First-principles data

At the PBEsol+D3(BJ) level, BeCaSSe (P3m1) shows a CBM effective mass of 0.27 m₀.
According to r2SCAN, Cs2Sn2O3 (R-3m) has a CBM effective mass of 0.32 m₀.
According to r2SCAN, CdF₄Tl₂ (I4/mmm) has a CBM effective mass of 0.55 m₀.
At the PBEsol level, CuS₃SnY (P2₁/m) (remark: doubtful) shows a CBM effective mass of 0.53 m₀.
At the PBEsol level, CdB2GeO6 (R-3) shows a CBM effective mass of 0.48 m₀.
At the r2SCAN level, vacancy-ordered double perovskite Rb2TeBr6 (Fm-3m) (on the lattice of Cs2TeBr6) shows a CBM effective mass of 0.46 m₀.
At the r2SCAN level, Mg3Zn3S2Te4 (P1) shows a CBM effective mass of 0.19 m₀.
According to r2SCAN+D3(BJ)-ATM, BrCl₂GaRb (P1) has a CBM effective mass of 0.91 m₀.
According to TASK, FrLuO₂ (P6₃/mmc) has a CBM effective mass of 0.39 m₀.
At the r2SCAN level, SrTe3 (P4/mbm) (remark: doubtful: the cell's symmetry or starting geometry may have kept it from a lower structure) shows a CBM effective mass of 0.20 m₀.
According to r2SCAN, ordered Zn₀.₅Cd₁.₅As₂O₇ (C2) has a CBM effective mass of 0.31 m₀.
At the HSE12s level, K4H4TeSSe2 (Cm) shows a CBM effective mass of 0.37 m₀.